DFT results

r2SCAN meta-GGA predicts that a neutral Zn-on-Ru antisite in RuZnSn4 [I4/mcm] (24-atom cell, from the pure elements) has an E<sub>form</sub> of 3.00 eV.
r2SCAN+SOC gives neutral Ti<sub>Ir</sub> in IrRh<sub>9</sub>Ti<sub>2</sub> [No. 123] (48-atom cell, chemical potentials of the pure elements) (remark: doubtful) an E<sub>form</sub> of -2.76 eV.
HSE06 hybrid DFT predicts that a neutral Nb vacancy in TaNbPd [P4/nmm] (24-atom cell, from the pure elements) (remark: doubtful: it includes the strain energy of another functional's geometry) has an E<sub>form</sub> of 3.53 eV.
rVV10 gives neutral W<sub>i</sub> in Mo<sub>3</sub>S<sub>2</sub>Te<sub>6</sub>W [No. 44] (24-atom cell, chemical potentials of the pure elements) (remark: doubtful: the cells may differ in a second way, such as a distortion that only some of them made, so their differences needn't come from the stated change) an E<sub>form</sub> of 4.03 eV.
r2SCAN+D4 gives neutral V<sub>Se</sub> in SSe<sub>2</sub>Sr<sub>3</sub> [No. 71] (30-atom cell, chemical potentials of the pure elements) (remark: doubtful: it includes the strain energy of another functional's geometry) an E<sub>form</sub> of 5.23 eV.
PET-OMat-S (machine-learned potential) predicts that a neutral In vacancy (site 4 of 4) in CaCu4In8 [C2/m] (26-atom cell, from the pure elements) has an E<sub>form</sub> of -0.05 eV.
DFT-LDA predicts that neutral V<sub>Li</sub> (site 2 of 3) in Li<sub>7</sub>NbO<sub>6</sub> [No. 146] (28-atom cell, chemical potentials of the pure elements) (remark: doubtful: it includes the strain energy of another functional's geometry) has an E<sub>form</sub> of 4.24 eV.
OFR2 predicts that a neutral Fe vacancy in Fe3Ir [R-3m] (32-atom cell, Fe-rich) (remark: doubtful: it includes the strain energy of another functional's geometry) has an E<sub>form</sub> of 2.05 eV.